Calculated properties

Mg3Sc3CuGe2 (P-62m) by DFT-PBEsol -> volume 18.6 Å³/atom
Sc2ZnAl (P4/mmm), (110) slab, 9.3 Å thick by mBEEF (remark: doubtful: it includes the strain energy of another functional's geometry) -> surface energy 1.38 J/m2
MgPd14Sb (P4/mmm), Pt_{Pd} center (site 1 of 5), 1 out of 28 by WC -> density of states within about 0.4 eV of the Fermi level 1.192 states/eV per atom
MnFe2Pd3Ni3 (R32) by PBEsol+DMFT -> largest lasting moment of a d shell in the paramagnet 3.824 μB, largest instantaneous moment of a d shell 3.931 μB
ScVO3 (R-3), (11-20) slab, 7.7 Å thick by DFT-r2SCAN -> density of states within about 0.2 eV of the Fermi level 0.257 states/eV per atom, spin polarisation near the Fermi level 100 %, largest spin moment on one atom 1.925 μB
Cs2Pt3Te4 (Fmmm), (110) slab, 6.0 Å thick by DFT-r2SCAN -> calculated band gap 0.00 eV
TiCo3 (I4/mmm), (100) slab, 5.3 Å thick by TASK (remark: doubtful) -> magnetic moment 0.93 μB/atom
CaCu9Cd2 (P4/mbm), (100) slab, 8.3 Å thick by HISS (remark: doubtful: it includes the strain energy of another functional's geometry) -> surface energy 1.27 J/m2
Nb5Se2 (I4/mmm) by r2SCAN+D3(BJ) -> volume 18.6 Å³/atom
Hf3Ni2Zn9 (Immm) by PET-OMat-S (machine-learned potential) -> lowest optical phonon at the zone centre (negative if imaginary) 15.47 cm⁻¹
Zr3Pd4Sb2As2 (I-42m) by rSCAN -> calculated band gap 0.52 eV
Rb2KAg3Sb2 (R-3m) by DFT-HSE06 -> calculated widest gap near the Fermi level 1.841 eV, calculated gap between filled and empty levels 1.841 eV
CaAu2AgZn2 (P-3m1), (11-20) surface, 8.9 Å film by HSE12s (remark: doubtful) -> density of states within about 0.2 eV of the Fermi level 0.374 states/eV per atom
Pt2AuGa2 (P4/mbm), (100) slab, 7.4 Å thick by DFT-r2SCAN -> density of states within about 0.2 eV of the Fermi level 0.323 states/eV per atom
Hf2Ti2C3N (R-3m), (11-20) slab, 7.9 Å thick by HISS -> work function 3.66 eV
MgIn2SnAs4 (I-42m), Bi substituting for Mg, 1 in 5 by DFT (LDA) -> calculated widest gap near the Fermi level 0.254 eV, calculated gap between filled and empty levels 0.000 eV
YNbAsO (P4/nmm), (100) surface, 5.9 Å film by TM -> density of states within about 0.2 eV of the Fermi level 0.735 states/eV per atom
ScFe6Ge6 (P6/mmm), (10-11) slab, 3.8 Å thick by DFT-r2SCAN (remark: not the ground state) -> surface energy 1.42 J/m2
Ge2Bi2S2Te3 (R3m), Se_{S} center (next to 3 Bi), 1 out of 8 by optB86b-vdW -> calculated widest gap near the Fermi level 0.453 eV, calculated gap between filled and empty levels 0.453 eV
Ba5Sb3 (P63/mcm), V_{Ba}^0 center (14-fold site), periodic cell with 32 atoms by MS0 -> density of states within about 0.4 eV of the Fermi level 0.310 states/eV per atom
plumbic oxide (PbO2) (Pnnm), (010) slab, 12.5 Å thick by HSEsol+SOC (remark: doubtful: it includes the strain energy of another functional's geometry) -> surface energy 0.96 J/m2
ordered In0.75Al0.25As0.5Sb0.5 (Fmm2), As_{Al}^0 center, 32-atom supercell, referenced to the pure elements by DFT (LDA) (remark: doubtful: it includes the strain energy of another functional's geometry) -> formation energy 1.67 eV
SrLa2 (I4/mmm), (110) surface, 7.9 Å film by DFT-PBEsol -> surface energy 0.65 J/m2
SiSTe (P-1), Al_{Si} center, 1 out of 12 by r2SCAN+D3(BJ) (remark: doubtful) -> net spin moment of the cell 0.999 μB